Within TASK, Ga vacancy near the pseudomorphic Al0.5Ga0.5N/GaN(0001) interface (1.0 Å into Al0.5Ga0.5N from interface 2, the N-polarity (000-1) surface of GaN adjoining Al0.5Ga0.5N, 4 N first neighbours) (remark: one site in one model; the same calculation in HSE06 missed its lab check) is found to have a 0/-1 trap level above the GaN valence band edge of 0.72 eV, a -1/-2 trap level above the GaN valence band edge of 1.22 eV and a -2/-3 trap level above the GaN valence band edge of 1.55 eV. Interstitial H (1.2 Å outside the electrode's outer plane; nearest its centre are H at 0.0 Å, W at 1.9 Å and W at 1.9 Å) in a stack of W(110)/a-HfO2/W(110) stack with 6.2 extra O atoms per nm² was studied in PBEsol on r²SCAN geometries (remark: atoms' shifts narrowly missed their lab check; one small model of the interface; the stack has a lower, rebuilt form), where its defect-induced initial-state O 1s binding-energy shift for one atom 2.9 Å from the defect center (higher-valued of 2 site types at that distance) equals -0.05 eV, its initial-state shift in the 1s binding energy of one oxygen atom caused by the defect centered 3.0 Å away equals -0.03 eV, its initial-state shift in the 4f binding energy of one tungsten atom caused by the defect centered 3.2 Å away equals -0.23 eV, its initial-state shift in the 1s binding energy of one oxygen atom caused by the defect centered 3.3 Å away equals -0.16 eV, its initial-state shift in the 1s binding energy of one oxygen atom caused by the defect centered 3.4 Å away equals 0.10 eV and its initial-state shift in the 4f binding energy of one hafnium atom caused by the defect centered 3.4 Å away equals -0.21 eV. Within r²SCAN+rVV10, CH3CH2OH on clean Au(111) (not dissociated, surface concentration 0.86E14 cm-2) (remark: the real surface's reconstruction is left out) is found to have a shortest bond from adsorbate O to surface Au of 2.60 Å and a largest Δd(C-O) on adsorption of 0.013 Å. CH3CH(CH3)OH(ads) → CH3CH(CH2)OH(ads) + H(ads) on Ru(0001) with 1.3 nm⁻² of preadsorbed 1,5-cyclooctadiene (1.59 nm² cell, cod: 1,5-cyclooctadiene) was studied in harmonic transition-state theory on RPBE//rev-vdW-DF2 (remark: any barrier to entering the layer is left out; may be too fast, as any rise to the separated fragments isn't counted), where its log10(s_r) at 300 °C, with s_r the reactive sticking coefficient without blocking by the layer equals -15.1. F on O's site next to F on O's site in rutile TiO2 (P42/mnm) (charge +1, spin 1/2, about C1 symmetry, nucleus: Ti with 6 O at 1.86 to 2.03 Å, 2.87 Å from the atom with the most spin) was studied in HSE06 (remark: this charge is never the stable one), where its spin density integrated over the atom's Voronoi cell equals 0.072 electrons, its s-projected spin magnetization within the atom's PAW sphere equals 0.001 electrons and its atomic d spin population ρ_d (PAW sphere) equals 0.072 electrons. an extra Mo atom in amorphous GeS2 (Fermi level at mid-gap) was studied in DD-PBE0 on r²SCAN geometries (remark: not checked against measurements; a learned potential made the glass; no lower charge was tried; the guest binds to a flaw of the glass in some cells), where its equilibrium charge state equals 0.00 e. The reaction PH2* → PH* + H* (decomposition of an adsorbed fragment; the group's H moves to a surface C atom that is bonded to its site) at two bonded surface atoms (C-PH2 and bare C) on otherwise hydrogen-terminated diamond (110) (periodic cell with a 1.07 nm² cross section) was studied in RPBE//r²SCAN+rVV10 (remark: not checked against measurements), where its ΔE_r equals -0.61 eV. the protolytic elimination of CH3CHCH2 from Ni(CH2CHCH2)2 + CH3CH2OH to form Ni(CH2CHCH2)(CH3CH2O) in the gas phase was studied in ωB97X-D3(BJ), where its S(products) − S(reactants) at 298 K and 1 bar equals 31.5 J/(mol K) and its ΣZPE(products) − ΣZPE(reactants) equals -2.1 kJ/mol. Within CCSD(T)//ωB97X-D3(BJ), the ligand-exchange pathway from HfHCl3 + SiH4 to HfH2Cl2 + SiH3Cl in the gas phase (remark: not checked against measurements; the saddle lies below the separated products; its basis overbinds saddles with such heavy atoms, so the barrier is probably too low) is found to have an enthalpy of the singlet transition state relative to the separated reactants at 298 K of 104.3 kJ/mol. Within r²SCAN+rVV10, a single W adatom on one layer of pseudomorphic Ru on Mo(110) (remark: this method missed its lab check on metal adatoms; probably depends on the cell's size; the added element's arrangement is assumed) is found to have an atomic adsorption energy with respect to the isolated atom (negative means binding) of -6.965 eV. An O atom (bonded to 4 Zn at 1.92 to 1.98 Å) in amorphous In-Zn mixed oxide with a molar In-to-Zn ratio of 1:2 (non-defective cell, melt-quench realization 3) was studied in HSE06 on r²SCAN geometries (remark: such values missed their lab check; a learned potential made the glass), where its C_Q(¹⁷O) equals -3.50 MHz. Within HSE06, B on Al's site next to a vacancy of N in wurtzite AlN (P63mc) (net spin 1 μB at charge 0 and 0 μB at charge -1) (remark: a lower electronic state was found; one vibration describes it poorly; such values missed their lab check) is found to have a mean number of phonons emitted (Huang–Rhys factor) on relaxing in charge state 0 from the charge -1 geometry of 25, an effective phonon frequency ħΩ for charge state 0 in the 0/-1 configuration coordinate diagram of 71 meV, a mean number of phonons emitted (Huang–Rhys factor) on relaxing in charge state -1 from the charge 0 geometry of 23, an effective phonon frequency ħΩ for charge state -1 in the 0/-1 configuration coordinate diagram of 50 meV and a luminescence band width at 0 K for capture of a hole by the defect with charge -1 of 0.49 eV. An ordered monolayer of C6H6O (R-OH → RO* + H*, R = phenyl, H* on a surface anion) on unfunctionalized MgO(100) (surface density 3.25 molecules per nm², 2 in each cell) was studied in r²SCAN+rVV10 on rev-vdW-DF2 geometries (remark: not checked against measurements; protons moved, so the layer isn't quite the equation's product), where its SAM formation energy per molecule vs the unfunctionalized surface and gas-phase precursor (negative if exothermic) equals -1.31 eV. Within r²SCAN-D4/SMD//B3LYP-D4, SiGe cluster model SiH2(GeH3)-H undergoing Si-H oxidation by H2SO5 in water (3 more explicit waters, c(etchant) = 1 mol/L, etchant preassembled, oxidation in one step) (remark: this method missed its lab check; the change with temperature is unreliable; B3LYP-D4 and ωB97M-V disagree, so the saddle may be misplaced) is found to have a base-10 logarithm of the per-bond Eyring rate in s⁻¹ at 80 °C and a pre-associated etchant concentration of 1 mol L⁻¹ of 0.7 and a base-10 logarithm of the per-bond Eyring rate in s⁻¹ at 130 °C and a pre-associated etchant concentration of 1 mol L⁻¹ of 1.3. Within rev-vdW-DF2, the elementary step Al(CH3)2I* → Al(CH3)2* + I* on the Al/Cu-terminated η2-CuAl(001) surface, with cell axes ordered b < c < a (remark: this method missed its lab check) is found to have an activation barrier relative to the adsorbed reactant of 0.39 eV and a saddle-point energy with respect to the gaseous reactant of -1.35 eV. a single Fe atom adsorbed at the B step edge (triangular microfacet) of Pt(111) was studied in RPBE, where its step-foot site energy referenced to the terrace equals -0.602 eV. Within HSE06 on r²SCAN geometries, an O atom (bonded to 3 In; to 4 In without the defect; 3.74 Å from the defect) at interstitial H (charge -1; as a hydroxyl; nearest metals Zn at 2.3 Å, In at 2.5 Å, Zn at 2.5 Å, In at 2.7 Å and In at 3.0 Å) in In-Ga-Zn oxide (amorphous, 3:1:1 metal atomic ratio) (remark: such values missed their lab check; a learned potential made the glass; metals trap two of the electrons, and in HSE06 such forms are almost never as stable as charge +1) is found to have a C_Q(¹⁷O) of 4.62 MHz. Within HISS, a Ge vacancy with added 3 H near the interface of pseudomorphic Si0.5Ge0.5 on Si(001) (Si0.5Ge0.5 side of interface 1, d = 3.5 Å) (remark: one site in one model; a nearby site is lower; a lower state of another sort isn't counted; not checked against measurements) is found to have a total energy gain from adding 3 free H atoms, charge state 0 throughout of 8.90 eV and a binding energy w.r.t. 3 gas-phase H atoms (positive when bound), Fermi level at the valence band edge of Si0.5Ge0.5 of 8.90 eV. Within ωB97X-D3(BJ), the ligand-exchange pathway from HfCl4 + In(CH3)3 to Hf(CH3)Cl3 + In(CH3)2Cl in the gas phase is found to have a S(products) − S(reactants) at 298 K and 1 bar of 8.3 J/(mol K) and a ΣZPE(products) − ΣZPE(reactants) of -0.3 kJ/mol. An O atom (bonded to 3 In and 1 Zn; 2.69 Å from the defect) at interstitial H (charge -1; as H on metal; nearest metals Zn at 1.7 Å, Zn at 1.9 Å, In at 2.3 Å, Zn at 2.5 Å and Zn at 3.1 Å) in amorphous In-Ga-Zn oxide (In:Ga:Zn = 5:1:6) was studied in HSE06 on r²SCAN geometries (remark: such values missed their lab check; a learned potential made the glass; usually not the lowest form at this charge; includes a lasting rearrangement of the glass; the sign means little, as η is near 1), where its C_Q(¹⁷O) equals 2.84 MHz. A hydroxyl's H at interstitial H (charge -1; with two electrons trapped on metals) in amorphous InGaZnO4 was studied in LAK on r²SCAN geometries (remark: such values missed their lab check, which had only other elements; a learned potential made the glass; some sites may ionize in a larger cell; some sites aren't minima in HSE06; most sites include a lasting rearrangement of the glass; most sites are probably less stable than at charge +1), where its absolute ²H quadrupole coupling constant C_Q, averaged over 64 sites equals 0.241 MHz, its smallest ²H NMR quadrupolar coupling magnitude C_Q in a set of 64 sites equals 0.145 MHz, its maximum magnitude of the ²H quadrupolar coupling constant C_Q over 64 sites equals 0.308 MHz, its ²H C_Q magnitude std. dev. (1σ, 64 sites) equals 0.039 MHz and its size of the quadrupole coupling C_Q of ²H, mean over the 5 sites where its O is bonded to 2 Ga equals 0.232 MHz. Within HSE06, Fe incorporated on the Ga sublattice adjacent to Li incorporated on the Ga sublattice in β-Ga2O3 (#12) (charge 0, spin 5/2, on the Ga site with 4 O at a mean 1.84 Å and the Ga site with 6 O at a mean 2.00 Å, about C1 symmetry, nucleus: Li with 4 O at 1.81 to 2.00 Å, part of the defect, 3.27 Å from the atom with the most spin) is found to have a ⁷Li Fermi contact coupling A_iso of -0.25 MHz, an anisotropic ⁷Li hyperfine constant b (A∥ = a + 2b) of -0.66 MHz, a ⁷Li quadrupole coupling constant (QCC) of 0.17 MHz and a spin density integrated over the atom's Voronoi cell of 0.000 electrons. the transition state of the gas-phase protolysis Ir(acac)3 + CH3OH → Ir(CH3O)(acac)2 + Hacac (singlet path; Hacac: acetylacetone (enol), acac: acetylacetonate) was studied in ωB97X-D3(BJ), where its magnitude of the imaginary wavenumber equals 138 cm^-1 and its sum of Hirshfeld charges on the atoms of the first reactant equals 0.17 e. Within LDA on r²SCAN+rVV10 geometries, an MFM capacitor at V = 0 (film: Pca21 HfO2 (001), both electrodes: Pt (111)) (monodomain ferroelectric 8 cation layers thick, fcc Pt strained to be commensurate with it, sharp interfaces, zero of polarization at cubic fluorite) (remark: the same calculation in r2SCAN+rVV10 missed its lab check; the electrode is strained by up to 6.2%; an electrode reconstructed; includes any change in the interface's bonding) is found to have an n-type Schottky barrier for P away from the electrode relative to P toward it of -0.52 eV. Within r²SCAN, BaF2 (Fm-3m) (fluorite-type structure, in shear on (111) along [11-2], other stresses relaxed) is found to have an E_strain at shear strain γ = 21% of 69.8 meV/atom and an E_strain at shear strain γ = 24.5% of 95.5 meV/atom. Within r²SCAN+rVV10, polar Pca2₁ Hf0.5Zr0.5O2 containing La on 12.5% of cation sites together with compensating O-site vacancies on 3.12% of O sites (coherent with the (111) plane of the polar phase at +2% biaxial strain, in its own most stable orientation, one SQS supercell (Hf14Zr14La4O62)) (remark: the best-oriented polar phase is strongly distorted) is found to have a volume per cation of 35.61 Å3 and a σ_∥ (mean in-plane stress, tensile positive) of 5.3 GPa. Within DLPNO-CCSD(T)/CBS//B3LYP-D4 plus ωB97M-V/SMD solvation, the aqueous oxidation of the Si-H bond of Si(SiH3)2(OH)-H (a cluster model of silicon) by H2O2 with F⁻ (3 further explicit waters, etchant at 1 mol/L, its parts already together, multistep oxidation) (remark: this method missed its lab check; in ωB97M-V/SMD it lies below a neighboring minimum, so is no barrier from that side) is found to have a free energy of TS1 (Si–O formation with H transfer) relative to the isolated reactants at 25 °C of 46.4 kJ/mol. Within r²SCAN ΔSCF on r²SCAN+rVV10 geometries, a C atom (bonded to H, C and 2 Co, and to Al of the surface) of intact adsorbed dicobalt hexacarbonyl tert-butylacetylene on clean (110)-oriented RuAl surface (areal coverage of 1.00 per square nanometer) (remark: not checked against measurements; partly dissociated, with a bond stretched by over 18%; at best metastable, as a reacted form is lower) is found to have a core-level C 1s binding-energy shift (relative to C bonded to H, C and 2 Co in gaseous CCTBA, after adding the adsorbate-free surface's work function) of -1.54 eV, an initial-state part of the C 1s shift (relative to C bonded to H, C and 2 Co in gaseous CCTBA, after adding the adsorbate-free surface's work function) of 0.74 eV and a final-state (screening) part of the C 1s shift (relative to C bonded to H, C and 2 Co in gaseous CCTBA, after adding the adsorbate-free surface's work function) of -2.28 eV. Within PBEsol on HSE06 geometries, F incorporated on the N sublattice adjacent to In incorporated on the Ga sublattice in α-GaN (charge +1, spin 1/2, about Cs symmetry, nucleus: F with 3 Ga at 2.06 to 2.10 Å, part of the defect, 2.56 Å from the atom with the most spin) (remark: this charge is never the stable one; in a test radical the isotropic part was over 25% off the all-electron value) is found to have a ¹⁹F isotropic hfc constant of 1470 MHz and an anisotropic ¹⁹F hyperfine constant b (A∥ = a + 2b) of 99.8 MHz. Zn incorporated on the Hf sublattice in zircon-type HfSiO4 (charge -1, spin 1/2, about Cs symmetry, nucleus: O with 1 Si at 1.61 Å and 2 Hf at 2.12 to 2.25 Å, 2.67 Å from the atom with the most spin, mean of 2 alike) was studied in DD-PBE0 on HSE06 geometries (remark: this charge is never the stable one), where its isotropic ¹⁷O hyperfine constant A_iso equals -0.61 MHz, its axial component of the ¹⁷O hyperfine tensor, (A∥ − A_iso)/2 equals -3.94 MHz, its C_Q(¹⁷O) equals -2.55 MHz and its spin density integrated over the atom's Voronoi cell equals 0.020 electrons. Within HSE06 on r²SCAN geometries, an O atom (bonded to 1 In and 2 Ga; 2.59 Å from the defect) at an O vacancy holding two H (charge +2; as one H on metal and a hydroxyl; the missing O was bonded to 1 In and 2 Ga; nearest metals Ga at 1.8 Å, In at 2.2 Å, Ga at 2.5 Å, Ga at 3.4 Å and Ga at 3.8 Å) in In-Ga-Zn oxide (amorphous, 2:3:1 metal atomic ratio) (remark: such values missed their lab check; a learned potential made the glass) is found to have a C_Q(¹⁷O) of 4.41 MHz. Interstitial O at the As core of the Frank partial of vacancy type in GaAs (F-43m) (Burgers vector 1/3⟨111⟩, line along ⟨110⟩, fault plane (111), lowest core structure found, one defect per 16.0 Å of line) was studied in r²SCAN, where its shortest interatomic distance to O at the core in charge state 0 equals 1.77 Å, its q_Löwdin(O) at the dislocation core, defect charge q = 0 equals -0.71 e, its separation between the most favourable binding site and the centre of the dislocation core in charge state 0 equals 2.6 Å and its percentage excess in Voronoi volume, in the pristine core, at its preferred site in charge state 0 equals 10.0 %.